Compound & Symmetry & Method & Resistivity times mean free path along worst axis [×10⁻¹⁶ Ω m²] \\
\hline
Pd$_2$CuGa$_8$ & C2/m & r2SCAN & 24.7 \\
V$_4$Al$_3$ & I4/mmm & r2SCAN & 64.4 \\